Computed values

Formula  Case  Method  Remark  Result
molybdenum(IV) sulfide  2D sheet  GGA-PBE  -  average two-dimensional elastic modulus E_2D 124.5 N/m
zinc gallium sulfide  2D sheet  PBE+D3  -  average two-dimensional elastic modulus E_2D 108.8 N/m
molybdenum(IV) telluride  2D sheet  WC  -  average two-dimensional elastic modulus E_2D 84.82 N/m
MoSSe  sheet  GGA-PBEsol  -  average two-dimensional elastic modulus E_2D 124.0 N/m
tungsten(IV) telluride  2D sheet  GGA-PBEsol  -  average two-dimensional elastic modulus E_2D 94.84 N/m
gallium oxide chloride  2D sheet  GGA-PBEsol  -  average two-dimensional elastic modulus E_2D 99.43 N/m
CdO2Sn  2D sheet  PET-OMat-S (machine-learned potential)  -  average two-dimensional elastic modulus E_2D 27.77 N/m
gallium monotelluride  2D sheet  PET-OMat-S (machine-learned potential)  -  average two-dimensional elastic modulus E_2D 53.27 N/m
SSeZr  2D sheet  GGA-PBEsol  -  average two-dimensional elastic modulus E_2D 70.37 N/m
CrGaS2I2  sheet  GGA-PBEsol  -  average two-dimensional elastic modulus E_2D 74.00 N/m; largest single-site spin moment (m_max) 2.663 μ_B
Ba5O6Sn  2D sheet  SevenNet-l3i5 (machine-learned potential)  -  average two-dimensional elastic modulus E_2D 19.83 N/m
platinum ditelluride  2D sheet  SevenNet-0 (machine-learned potential)  -  average two-dimensional elastic modulus E_2D 4.40 N/m
InGaS2  sheet  PET-OMat-S (machine-learned potential)  -  average two-dimensional elastic modulus E_2D 58.15 N/m
GeSb2Se2Te2  2D sheet  r2SCAN+rVV10  -  average two-dimensional elastic modulus E_2D 87.75 N/m
aluminium nitride  2D sheet  GGA-PBEsol  -  average two-dimensional elastic modulus E_2D 112.4 N/m
Bi2Te3  sheet  GGA-PBEsol  -  average two-dimensional elastic modulus E_2D 52.03 N/m
lead monotelluride  2D sheet  r²SCAN  -  average two-dimensional elastic modulus E_2D 45.43 N/m
SeTeW  2D sheet  Stillinger-Weber (force field)  -  average two-dimensional elastic modulus E_2D 102.7 N/m
Bi2SeTe2  2D sheet  DFT-LDA  -  average two-dimensional elastic modulus E_2D 58.77 N/m
caesium sulphide  2D sheet  DFT-LDA  -  average two-dimensional elastic modulus E_2D 11.23 N/m
tungsten(IV) sulfide  2D sheet  PET-OMat-S (machine-learned potential)  -  average two-dimensional elastic modulus E_2D 129.0 N/m
zirconium disulphide  2D sheet  GGA-PBEsol  -  average two-dimensional elastic modulus E_2D 75.01 N/m
indium(II) selenide  2D sheet  GGA-PBE  -  average two-dimensional elastic modulus E_2D 46.98 N/m
germanium  2D sheet  DFT-LDA  -  average two-dimensional elastic modulus E_2D 60.16 N/m
GaSSeTl  2D sheet  PBE+D4  -  average two-dimensional elastic modulus E_2D 53.68 N/m
HfSnSeSTe2  sheet  GGA-PBEsol  doubtful: differences from other cells or methods may come from unequal k-meshes, smearings or other settings  average two-dimensional elastic modulus E_2D 44.16 N/m
SeTeZr  2D sheet  GGA-PBEsol  doubtful: differences from other cells or methods may come from unequal k-meshes, smearings or other settings  average two-dimensional elastic modulus E_2D 46.25 N/m
HfSeTe  sheet  GGA-PBE  -  average two-dimensional elastic modulus E_2D 55.33 N/m
thallium gallium ditelluride  2D sheet  GGA-PBEsol  -  average two-dimensional elastic modulus E_2D 44.67 N/m
SrBi2Te4  sheet  GGA-PBEsol  -  average two-dimensional elastic modulus E_2D 63.52 N/m
BrGeN  2D sheet  PET-MAD-S 1.6+D3(BJ) (machine-learned potential)  -  average two-dimensional elastic modulus E_2D 172.1 N/m
germanium(II) selenide  2D sheet  GGA-PBE  -  average two-dimensional elastic modulus E_2D 31.09 N/m